Computed values

CuI in P-3m1, sheet, 2 layers | rVV10 | E_vac − E_CBM 3.31 eV; vs experimental value: CuI (F-43m): electron affinity 3 eV
HoNa3Cl6 in #14, (001) facet, 10.1 Å film | DFT (PBEsol) (remark: doubtful: the cells may be in different spin or electronic states, so their differences needn't come from the stated change) | E_vac − E_CBM 5.62 eV
Pb5STe4 in #12, (010) facet, 4.5 Å film | HSEsol+SOC | E_vac − E_CBM 3.59 eV
Te2As2Se in #166, two-dimensional structure, 2 layers | HSE03 | E_vac − E_CBM 4.02 eV
CrInS3, neutral missing In atom in a sheet, 20-atom cell | DFT (r2SCAN) (remark: doubtful) | E_vac − E_CBM 6.42 eV
Be2MgP2 in #164, (11-20) facet, 7.3 Å film | WC | E_vac − E_CBM 3.62 eV
MgCa2O3 in #164, (11-20) facet, 9.7 Å film | sX-LDA | E_vac − E_CBM 1.51 eV
Sn2SSe3 in #2, two-dimensional structure, 2 layers | HSE06+D3 | E_vac − E_CBM 5.15 eV
InSbSe3 in #36, two-dimensional structure, 2 layers | DFT-LDA | E_vac − E_CBM 5.03 eV
CdS in R3m, (11-20) surface, 4.1 Å film | hybrid DFT (HSE06) | E_vac − E_CBM 3.45 eV; vs experimental value: CdS (P63mc): electron affinity 4.5 eV (n-type)
SrAl2TiO6 in C2/c, (010) surface, 11.0 Å film | DFT (r2SCAN) | E_vac − E_CBM 3.78 eV
Ca2Ti2SnO8 in C2/m, (110) surface, 10.5 Å film | DFT (PBEsol) | E_vac − E_CBM 3.12 eV
LiCdBO3 in P-1, (110) surface, 4.4 Å film | HSEsol | E_vac − E_CBM 2.43 eV
Ga5AlP4As2 in Cm, (010) surface, 17.5 Å film | hybrid DFT (HSE06) | E_vac − E_CBM 4.03 eV
bismuth tribromide in #14, two-dimensional structure, 2 layers | optB88-vdW | E_vac − E_CBM 4.60 eV
Bi3SbGa2Te9 in Cm, sheet, 1 layer | rVV10 | E_vac − E_CBM 4.89 eV